Task: estimate the transition-state theory on optB88-vdW//r2SCAN+rVV10 result for the reaction O-H* + Ru(EtCp)2 → O-Ru(EtCp)* + EtCpH (Ru(EtCp)2 = bis(ethylcyclopentadienyl)ruthenium) at a full inhibitor layer of bis(dimethylamino)dimethylsilane (bound by SiMe2(NMe2)2 + H* → SiC4H12N* + C2H7N; 2.1 per nm²) on amorphous SiO$_{2}$ with 4.1×10¹⁴ OH/cm² (1.45 nm² cell, gas at 10 Pa) (remark: not checked against measurements; one patch of a glass that a learned potential made; the slab has a lower form; with estimated vibrations).
Answer: Arrhenius activation energy of the surface reaction starting from the adsorbed state at 250 °C 3.02 eV, log10 of the rate constant from the adsorbed state in s⁻¹ at 250 °C -18.1, log10 of the reverse rate constant in s⁻¹ at 250 °C 6.6, Arrhenius-form activation energy for release of the gaseous product from the surface at 250 °C 0.59 eV, decadic logarithm of the rate constant for release of the gaseous product from the surface in s⁻¹ at 250 °C 12.0 and decadic logarithm of the reaction probability per incident molecule at 250 °C -26.8